* Ca$_{2}$Pt$_{6}$Pd$_{2}$P [#8], substitutional Ag on the Pt site (8-fold site), 1 in 18: r2SCAN meta-GGA unit-cell parameter a 5.359 Å, lattice parameter b 17.41 Å, c-axis length 4.260 Å, avg. dopant–NN distance (8 neighbors) 2.729 Å, change in cell volume per atom 0.413 %
* Co2AlSi2 [P-3m1], Zn substituting for Co, 1 in 12: r2SCAN meta-GGA unit-cell parameter a 3.933 Å, c-axis length 4.582 Å, avg. dopant–NN distance (11 neighbors) 2.553 Å, change in cell volume per atom 2.038 %
* alpha-strontium uranate, substitutional S on the O site (10-fold site), 2.08% S: r2SCAN meta-GGA unit-cell parameter a 3.976 Å, c-axis length 18.45 Å, avg. dopant–NN distance (10 neighbors) 2.730 Å, change in cell volume per atom 2.231 %
* K$_{3}$Ta$_{2}$PbO$_{9}$ [#164], substitutional Y on the K site (site 1 of 2), 1 in 6: r2SCAN meta-GGA unit-cell parameter a 5.707 Å, c-axis length 7.075 Å, avg. dopant–NN distance (12 neighbors) 2.761 Å, change in cell volume per atom -2.070 %
* Sr$_{2}$BN$_{2}$F [#62], substitutional Na on the Sr site (9-fold site), 1 in 16: r2SCAN meta-GGA unit-cell parameter a 9.873 Å, lattice parameter b 3.886 Å, c-axis length 10.20 Å, avg. dopant–NN distance (9 neighbors) 2.779 Å, change in cell volume per atom -0.418 %
* Ag$_{7}$Cu$_{3}$ [#38]: r2SCAN meta-GGA unit-cell parameter a 4.002 Å, lattice parameter b 4.007 Å, c-axis length 19.43 Å, density 10.08 g cm⁻³, average nearest-neighbor distance ⟨d$_{NN}$⟩ 2.698 Å, minimum atomic pair distance r$_{min}$ 2.563 Å
* ScIn$_{3}$S$_{6}$ [#11], substitutional Sn on the Sc site, 1 in 4: r2SCAN meta-GGA unit-cell parameter a 10.68 Å, lattice parameter b 3.814 Å, c-axis length 11.31 Å, change in cell volume per atom 1.711 %
* LiYbCu$_{2}$P$_{2}$ [#164]: r2SCAN meta-GGA unit-cell parameter a 3.953 Å, c-axis length 6.532 Å, density 6.931 g cm⁻³, average nearest-neighbor distance ⟨d$_{NN}$⟩ 2.451 Å, minimum atomic pair distance r$_{min}$ 2.332 Å
* Cd2HgS3 [P1], Cu substituting for Hg, 1 in 6: r2SCAN meta-GGA unit-cell parameter a 5.851 Å, lattice parameter b 7.169 Å, c-axis length 8.274 Å, avg. dopant–NN distance (4 neighbors) 2.311 Å, change in cell volume per atom -2.181 %
* AcCuOSe [#129]: HSE06 hybrid DFT unit-cell parameter a 4.166 Å, c-axis length 9.001 Å, density 8.196 g cm⁻³, average nearest-neighbor distance ⟨d$_{NN}$⟩ 2.494 Å, Se–neighbour distance averaged over the 4 closest atoms 2.537 Å
* CaMn$_{2}$I$_{6}$ [#162], substitutional Se on the I site, 1 in 18: r²SCAN+rVV10 unit-cell parameter a 7.284 Å, c-axis length 6.909 Å, avg. dopant–NN distance (3 neighbors) 2.640 Å, change in cell volume per atom -1.791 %
* eta-Ti$_{3}$N$_{2}$ [#166], substitutional C on the N site, 1 in 14: r2SCAN meta-GGA unit-cell parameter a 3.004 Å, c-axis length 21.51 Å, avg. dopant–NN distance (6 neighbors) 2.110 Å, change in cell volume per atom 0.505 %
* BaCa$_{2}$LaAg$_{4}$ [#166], substitutional K on the Ba site, 1 in 4: r2SCAN meta-GGA unit-cell parameter a 5.373 Å, c-axis length 26.83 Å, avg. dopant–NN distance (14 neighbors) 3.587 Å, change in cell volume per atom -0.620 %
* La2W2O9 [P-1], Te substituting for W (6-fold site), 1 in 4: HSE06 hybrid DFT unit-cell parameter a 7.041 Å, lattice parameter b 7.260 Å, c-axis length 7.358 Å, avg. dopant–NN distance (6 neighbors) 1.929 Å, change in cell volume per atom -0.544 %
* A15 trichromium silicide, substitutional Pd on the Cr site, 1 in 24: r2SCAN meta-GGA unit-cell parameter a 4.501 Å, avg. dopant–NN distance (14 neighbors) 2.657 Å, change in cell volume per atom 1.401 %
* Ga$_{7}$AlN$_{8}$ [#156]: r2SCAN meta-GGA unit-cell parameter a 3.173 Å, c-axis length 20.64 Å